DFT results

Crystal & Space group & Functional & Result \\
\hline
PaFr5Se5 & #12 & r²SCAN+rVV10 & average QTAIM charge of Fr 0.76 e; average QTAIM charge of Pa 2.20 e; average QTAIM charge of Se -1.20 e \\
Ag2Gd2SeS3 & #8 & DFT (r2SCAN) & average QTAIM charge of Ag 0.34 e; average QTAIM charge of Gd 1.93 e; average QTAIM charge of Se -1.06 e; average QTAIM charge of S -1.16 e \\
Ru5Al4Sn & P4/mmm & DFT (r2SCAN) & average QTAIM charge of Ru -1.77 e; average QTAIM charge of Al 2.03 e; average QTAIM charge of Sn 0.70 e \\
SnGa10Ag2 & #69 & DFT (r2SCAN) & average QTAIM charge of Ag -0.22 e; average QTAIM charge of Ga 0.03 e; average QTAIM charge of Sn 0.16 e \\
AlPd6La2 & #166 & DFT (r2SCAN) & average QTAIM charge of La 1.59 e; average QTAIM charge of Pd -0.83 e; average QTAIM charge of Al 1.79 e \\
Cr2Dy2C3 & #12 & DFT (r2SCAN) & average QTAIM charge of Dy 1.62 e; average QTAIM charge of Cr 0.98 e; average QTAIM charge of C -1.73 e \\
ZnMg5Sc6 & #65 & DFT (r2SCAN) & average QTAIM charge of Sc 1.03 e; average QTAIM charge of Zn -2.45 e \\
Pd(NH3)4Cl2·4NH3 & P21/c & r²SCAN+rVV10 & average QTAIM charge of Pd 0.74 e; average QTAIM charge of N -1.15 e; average QTAIM charge of H 0.42 e; average QTAIM charge of Cl -0.78 e \\
TeSO4 & #46 & DFT (r2SCAN) & average QTAIM charge of Te 2.53 e; average QTAIM charge of S 2.62 e; average QTAIM charge of O -1.29 e \\
tin ditelluride & #61 & r²SCAN+rVV10 & average QTAIM charge of Sn 0.69 e; average QTAIM charge of Te -0.34 e \\
Zn3TeO6 & P21/c & DFT (r2SCAN) & average QTAIM charge of Zn 1.39 e; average QTAIM charge of Te 3.42 e; average QTAIM charge of O -1.26 e \\
ScZr2Sn & P4/mmm & DFT (r2SCAN) & average QTAIM charge of Sc 1.20 e; average QTAIM charge of Zr 0.33 e; average QTAIM charge of Sn -1.85 e \\
ZnRuCoV & #216 & DFT (r2SCAN) & average QTAIM charge of V 1.13 e; average QTAIM charge of Co -0.37 e; average QTAIM charge of Ru -0.91 e; average QTAIM charge of Zn 0.15 e \\
NbCe6O12 & #148 & r²SCAN+U & average QTAIM charge of Ce 2.19 e; average QTAIM charge of Nb 2.86 e; average QTAIM charge of O -1.33 e \\
CuPtNi2 & #65 & DFT (r2SCAN) & average QTAIM charge of Ni 0.20 e; average QTAIM charge of Pt -0.58 e; average QTAIM charge of Cu 0.17 e \\
InSr2Ge & #11 & DFT (r2SCAN) & average QTAIM charge of Sr 1.33 e; average QTAIM charge of In -1.05 e; average QTAIM charge of Ge -1.61 e \\